Calculations on Fm-3m Pd(100) on P-42m AgIn5Se8(001) with r2SCAN+rVV10 yield a shortest distance across the interface of 2.39 angstrom and an interfacial dipole of -0.103 eV.

Calculations on P6_3/mmc Cr2AlC(0001) on R-3c InF3(01-12), lattice match 2 with r2SCAN+rVV10 yield a shortest distance across the interface of 1.77 angstrom and an interfacial dipole of 0.421 eV.

Calculations on P6_3/mmc K3P(10-10) on Fd-3m Si(111) with r2SCAN+rVV10 yield a shortest distance across the interface of 2.26 angstrom.

Calculations on Fm-3m HfC(100) on Fd-3m C(100) with r2SCAN+rVV10 yield a shortest distance across the interface of 1.57 angstrom and an interfacial dipole of -1.58 eV.